[r²SCAN] RbMn2PTe (space group I4mm): net magnetic moment = 0.00 μB/atom
[r²SCAN] vacancy-ordered double perovskite rubidium hexachloroplatinate: density = 3.85 g/cm³, energy above competing phases = -178 meV/atom, cohesive energy = 3.15 eV/atom; vs expt.: density = 3.94 g/cm³ (cubic, 291 K)
[r²SCAN] sodium lutetium silver oxide (NaLuAg6O8) (space group Pm-3): net magnetic moment = 0.00 μB/atom
[r²SCAN] La-Rh compound LaRh3 (space group R-3m): net magnetic moment = 0.00 μB/atom